DFT results

SrNiAu2 (R3m) / DFT-LDA / lowest ω_opt(Γ) (< 0 if imaginary): 67.90 cm⁻¹